The reaction Si-O + NH3 → Si-NH2 + H-O of one molecule with one Si-O bond in amorphous-phase Zn2SiO4 (for cleavage of one typical Si–O bond of length 1.61 Å, Si center bound to 4 O, departing O bound to 1 Si and 2 Zn, angles at O of 108° and 143° to the bond) was studied in transition-state theory on r²SCAN+rVV10 (remark: not checked against measurements; a learned potential made the glass; other bonds change too; the search is unsure in glasses with a metal; the attacked bond doesn't fully break; no tunnelling or back reaction), where its log10(r/s⁻¹) for the per-bond rate r at 400 °C and an equilibrium gas pressure of 1 bar equals -9.9 and its log10(r/s⁻¹) for the per-bond rate r at 900 °C and an equilibrium gas pressure of 1 bar equals -3.6. Within HISS, a near-interface Ga vacancy, Al2O3 on As-terminated (001) In0.5Ga0.5As (2.4 Å into the In0.5Ga0.5As from interface 1, the upper As-terminated (001) face of In0.5Ga0.5As against Al2O3, site bonded to 4 As) (remark: one site in one model; includes a wider rearrangement of the stack; the carrier is trapped on other atoms nearby; not converged with the cell's size; the same calculation in HSE06 missed its lab check) is found to have an effective electron correlation energy, U_eff, of the defect in charge state -2 of -0.34 eV. Within RPBE//rev-vdW-DF2, PtF6 on PtSi(011) (axes b < a < c), Si termination, precovered with 5.7 Cl per nm² (in-plane cell area 1.58 nm²) (remark: the same calculation in rev-vdW-DF2 missed its lab check on clean surfaces; the surface itself rearranges; the layer rearranges into a higher form than its reference, and a lower one may exist; an adsorbed state may be short-lived) is found to have an adsorption energy, with more negative values meaning stronger binding of -2.75 eV. Within r2SCAN meta-GGA, zirconium on the silicon site near the interface of o-Hf0.5Zr0.5O2(100) on a-SiO2 (interface 1, depth 5.9 Å into a-SiO2, 4 oxygen neighbors) (remark: one site in one model; shallow levels aren't counted) is found to have a stable charge across the gap of orthorhombic Hf0.5Zr0.5O2 of 0.00 e. ZnSe (F-43m) with P on 3.12% of the Se sites (6.9×10²⁰ cm⁻³) (periodic array of neutral dopants, at the undoped r2SCAN lattice, no spin-orbit coupling) was studied in LAK on r²SCAN geometries (remark: not checked against measurements), where its hole Fermi energy measured down from the top of the valence band equals 0.118 eV and its CBM position above E_F equals 2.388 eV. Within TASK, the Cl-decorated N vacancy close to the interface of Si2N2O on Si(001) (depth in Si = 0.2 Å, relative to interface 1) (remark: one site in one model; the same calculation in HSE06 missed its lab check) is found to have a +2/+1 trap level above the silicon valence band edge of 0.03 eV and a +1/0 trap level above the silicon valence band edge of 0.45 eV. Within r²SCAN+rVV10//rev-vdW-DF2, SiH3SiH2 adsorbed on Rh(111) precovered with 1.3 hfac per nm² (1.57 nm² cell, hfac: hexafluoroacetylacetonate) (remark: the same calculation in rev-vdW-DF2 missed its lab check on clean surfaces; the slab's lower magnetic state isn't used) is found to have a formation energy (reference species: SiH4(g), H2(g)) of -2.97 eV. A Ga atom (bonded to 4 O; 2.80 Å from the defect) at an O vacancy with one H 2.4 Å away (charge -1; as H on metal; the missing O was bonded to 2 Ga and 1 Zn; the metals nearest to the vacant site are Ga at 1.5 Å, Zn at 1.7 Å, Ga at 2.1 Å, Ga at 2.6 Å and Ga at 2.9 Å) in a-GaZnO (Ga:Zn = 5:1) was studied in r2SCAN meta-GGA (remark: not checked against measurements; a learned potential made the glass; metals trap two of the electrons; without the cell's charged background, about 0.2 eV higher per unit of positive charge; with the core hole its sign may differ), where its Ga 1s binding energy shift in the initial-state approximation, relative to the Ga mean in the pristine film equals -0.29 eV and its initial-state ΔBE(Ga 1s) vs. the same atom without the defect equals 0.01 eV.